Simulation summary

F diffusion along the Σ3 (110) twist grain boundary in bcc W / r²SCAN (remark: this method missed its lab check) / activation energy for diffusion along [1-12] (including any defect formation energy): 1.02 eV / activation energy for diffusion along [1-1-1] (including any defect formation energy): 1.05 eV / change in diffusion activation energy from bulk to boundary (direction of lowest activation energy): 0.06 eV / activation energy in the easiest direction minus the bulk value, plus the segregation energy: -1.01 eV
rock salt ZnO with Li on 25% of the cation sites and In on 25% of the cation sites, stress-free, one quasi-random Zn24Li12In12O48 cell / r2SCAN+rVV10 / V per cation: 20.33 Å3
the gas-phase protolysis SiH2Cl2 + H2 → SiH3Cl + HCl / CCSD(T)//ωB97X-D3(BJ) / heat of reaction ΔH at 298 K: 80.0 kJ/mol
Ir_i in amorphous Na2Si2O5, averaged over cells with only the lowest-energy site of each counted / r2SCAN+rVV10 on r2SCAN geometries (remark: not checked against measurements; a learned potential made the glass) / (+2/+3) CTL above the VBM: 0.56 eV / (+1/+2) CTL above the VBM: 2.17 eV / (0/+1) CTL above the VBM: 2.46 eV / (-1/0) CTL above the VBM: 3.01 eV
ZnTe [F-43m], Al on Zn's site next to N on Te's site, charge 0, C3v symmetry, local vibrational mode: the 2nd highest of 4 found about its light atoms, 2-fold degenerate / PBEsol at r2SCAN's lattice (remark: further local modes may be missing) / ω_harm (64-site cell, 1 k-point): 438 cm-1
tungsten monocarbide [P-6m2], unsupported (0001) film with a thickness of 1.28 nm, made, 9 atomic planes, W termination on each side, ordered H adsorption on the top surface at 6.8 atoms nm⁻² / r²SCAN / vertical distance of hydrogen above the slab's uppermost atom: 0.96 Å / d_min(H_ads–W): 1.96 Å
amorphous InGaZnO4 (cooled at 3 K/ps), Ga atom (with a share of the trapped electrons; neighbours O at 1.91, 1.93 and 1.97 Å; nearest metal Zn at 2.42 Å; 3.77 Å from the defect) at interstitial H (charge -1; as a hydroxyl; nearest metals Zn at 2.5 Å, In at 2.6 Å, In at 2.7 Å, In at 2.7 Å and In at 2.7 Å) / HSE06 on r2SCAN geometries (remark: such values missed their lab check; a learned potential made the glass; metals trap two of the electrons, and in HSE06 such forms are almost never as stable as charge +1; includes a lasting rearrangement of the glass) / C_Q (e²qQ/h) of ⁷¹Ga: -25.0 MHz / electric-field-gradient (EFG) asymmetry η: 0.64
interstitial O near the interface of SiO2 on 4H-SiC(1-100), 0.1 Å into the amorphous SiO2 from interface 2, bonded to 3 Si at charge +2, bonded to 2 Si at charge -2 / HSE (remark: one site in one model; its rebonding leaves an atom further out short of a bond; this method missed its lab check) / isotropic C-13 hyperfine coupling of the atom with the most spin at charge state -1: 62.3 MHz
amorphous In-Ga oxide (In:Ga = 3:1), O atom (bonded to 3 In; 2.55 Å from the defect) at an O vacancy with one H 2.3 Å away (charge -1; as H on metal; the missing O was bonded to 4 In; the metals nearest to the vacant site are Ga at 1.6 Å, In at 2.2 Å, In at 2.3 Å, In at 2.6 Å and In at 3.7 Å) / r²SCAN (remark: such values missed their lab check; a learned potential made the glass; it may ionize in a larger cell; metals trap two of the electrons, and in HSE06 such forms are almost never as stable as charge +1) / C_Q(¹⁷O): 4.82 MHz / electric-field-gradient (EFG) asymmetry η: 0.81
amorphous gallium zinc oxide with an atomic Ga:Zn ratio of 1:2, Ga atom (bonded to 4 O; 2.78 Å from the defect) at interstitial H (charge -1; as a hydroxyl; nearest metals Ga at 2.5 Å, Zn at 2.6 Å, Zn at 2.7 Å, Zn at 2.8 Å and Ga at 2.8 Å) / r²SCAN (remark: not checked against measurements; a learned potential made the glass; metals trap two of the electrons, and in HSE06 such forms are almost never as stable as charge +1; without the cell's charged background, about 0.2 eV higher per unit of positive charge; with the core hole its sign may differ) / Ga 1s binding energy shift without final-state effects, relative to the Ga average in the defect-free film: -0.09 eV / initial-state Ga 1s core-level shift (CLS) from the same atom's binding energy in the pristine structure: -0.16 eV
Rh thermal ALD process CpRh(CO)2/H2 on Rh(211), doses: 10 Pa for 2 s then 100 Pa for 10 s, with 5 s purges / a mean-field microkinetic model on optB88-vdW//rev-vdW-DF2 (worse than guessing on published processes) (remark: this model missed its lab check; every site acts as a step edge in the model; the precursor already loosens a ligand as it lands; the model has no sink for the precursor's carbon, so any that stays limits growth; no growth of Rh; that may be false, as this functional puts deposition too far uphill) / net Rh deposition per ALD cycle at 100 °C: 0.00 atoms/nm²
reaction of adsorbed H2 with adsorbed Cl to give adsorbed HCl and adsorbed H on the (100) surface of HfN terminated by both Hf and N / harmonic transition-state theory on optB88-vdW//rev-vdW-DF2 (remark: the same calculation in rev-vdW-DF2 missed its lab check on barriers; freeing the products takes more than this barrier; the path's real top is probably higher; probably too high; only an estimate, as no saddle converged; a reactant or product has no intact minimum) / log10 of the forward rate constant in s⁻¹ at 200 °C, per site at unit coverages: -7.0 / log10 of the forward rate constant in s⁻¹ at 300 °C, per site at unit coverages: -3.6 / log10 of the forward rate constant in s⁻¹ at 400 °C, per site at unit coverages: -1.2
Al4Sb3As [P-43m], substitutional lithium on the aluminum site, ordered alloy / r2SCAN+rVV10 / number of unpaired electrons (q = 0): 0.0 / number of unpaired electrons (q = -1): 1 / number of unpaired electrons (q = -2): 0.0 / m_loc(Li), q = -1, PAW-sphere projection: 0.01 μ_B
monoclinic (P21/c) Hf0.5Zr0.5O2, clamped to the polar phase's (101) plane at -2% biaxial strain, in its own lowest orientation, one quasi-random Hf16Zr16O64 cell / GGA-PBEsol (remark: not checked against measurements; the monoclinic phase is strongly distorted) / relative energy (polar Pca2_1 film = 0): 21.5 meV per formula unit
3C-carborundum, substitutional boron on the carbon site adjacent to substitutional boron on the silicon site, 3C polytype, charge -1, spin 1/2, about C3v symmetry, nucleus: C with 1 B at 1.70 Å and 3 Si at 1.89 to 1.90 Å, 2.93 Å from the atom with the most spin, mean of 3 alike / HSE / ¹³C Fermi contact term a: 13.4 MHz / dipolar ¹³C hyperfine coupling constant T (A∥ = a_iso + 2T): 4.74 MHz / Voronoi spin population of the atom: 0.044 electrons / integrated s spin density inside the atomic PAW sphere: 0.003 electrons / p contribution to the site's PAW-sphere spin magnetisation: 0.022 electrons
the reaction Co(tmeda)Cl2* → Co(tmeda)Cl* + Cl* on Co/Si-terminated CoSi(100) precovered with 10.2 H per nm², 1.56 nm² cell, tmeda: tetramethylethylenediamine / RPBE//rev-vdW-DF2 (remark: the clean surface was searched harder than the layer; it binds differently on the clean surface; the top lies below the separated reactants or products) / TS energy shift, covered minus clean surface, gas-referenced: 1.81 eV
hydroxylated m-HfO2(-111) surface, 2.3 terminal OH groups and 2.3 bridging OH groups per nm², ordered monolayer of the aminosilane C10H17NSi (O-H* + R-SiMe2(NMe2) → O-SiMe2R* + HNMe2, R = phenyl), grafting density 2.29 molecules/nm², 1 per simulation cell / r2SCAN+rVV10 on rev-vdW-DF2 geometries (remark: not checked against measurements) / ΔE_rxn per molecule (vs uncoated surface + gas, negative if favourable): -1.28 eV
rhombohedral lanthanum aluminium oxide [R-3c], substitutional calcium on the lanthanum site, net magnetization 2 μB (q = +1), 1 μB (q = 0) / HSE (remark: such energies were too low in their lab check) / vertical transition energy for radiative electron capture, initial charge state +1: 4.30 eV / vertical hole photoionization energy of the defect in charge state +1: 1.16 eV
Al monomer at a close-packed step on Ag(100) / RPBE (remark: the same calculation in r2SCAN+rVV10 missed its lab check on barriers) / E_d on the upper terrace (hop mechanism): 0.564 eV / diffusion barrier for hopping along the lower step edge: 0.385 eV / step-descent barrier by hopping, from the upper step edge: 0.703 eV / Ehrlich–Schwoebel barrier for hopping (step-descent saddle energy minus terrace saddle energy): 0.206 eV / activation energy for step descent via the exchange mechanism, starting at the upper edge: 0.143 eV / E_ES (exchange), descent saddle relative to terrace saddle: -0.354 eV
gaseous Zr(NEtMe)4, name: tetrakis(ethylmethylamido)zirconium (TEMAZ) / G0W0@ωB97X-D3(BJ)//ωB97X-D3(BJ) (remark: not checked against measurements) / binding energy of the occupied level numbered 19 from the HOMO, degenerate sets counted once: 21.2 eV / binding energy of the occupied level numbered 20 from the HOMO, degenerate sets counted once: 23.6 eV / binding energy of the occupied level numbered 21 from the HOMO, degenerate sets counted once: 26.7 eV / binding energy of the occupied level numbered 22 from the HOMO, degenerate sets counted once: 35.5 eV
bare wz-ZnO(10-10) slab, etch step *OH + *OH → *O + H2O(g) (H2O forming from OH and a neighbouring OH; once the site has reacted with 2 HBr), simulation box with 1.34 nm² in-plane area / r2SCAN+rVV10 (remark: not checked against measurements; includes a rearrangement after desorption) / energy required to desorb the volatile reaction product: 1.01 eV
the aqueous cleavage of the Zn-O bond of Zn(OH)(H2O)2-OZn(OH)(H2O)2 (a cluster model of an oxide of In, Ga, Zn or Sn, such as IGZO or ITO) by Cl⁻, 3 further explicit waters, etchant at 1 mol/L, a path on which the metal first binds the new group / B3LYP-D4/C-PCM (remark: this method missed its lab check; the metal has fewer neighbors than in many solids, so may react far more easily than its film; the metal may hold too few waters; ωB97M-V's barriers on metals are below measured ones; forms with a further bridge, which can be much lower, were left out) / Gibbs free energy increase at 25 °C between the two points that define the ωB97M-V barrier: 50.9 kJ/mol
glassy TiSi2O6, one CO2 molecule, site of lowest insertion energy in one supercell, nearest atom of the unperturbed glass 2.98 Å from its center, tightest contact O–Ti 2.88 Å, thermal motion neglected / r2SCAN+rVV10 (remark: a learned potential made the glass; for the intact gas, which may also react with the glass) / highest harmonic eigenfrequency of the guest with the glass immobilised: 2400 cm-1 / 2nd highest harmonic eigenfrequency of the guest with the glass immobilised: 1350 cm-1 / 3rd highest harmonic eigenfrequency of the guest with the glass immobilised: 640 cm-1 / 4th highest harmonic frequency of the guest (host atoms fixed): 630 cm-1 / 5th highest harmonic frequency of the guest (host atoms fixed): 120 cm-1 / 6th highest harmonic frequency of the guest (host atoms fixed): 100 cm-1
homogeneous gas-phase protolytic reaction between InF3 and CH3CH2OH producing In(CH3CH2O)F2 and HF / CCSD(T)//ωB97X-D3(BJ) / heat of reaction ΔH at 298 K: 8.5 kJ/mol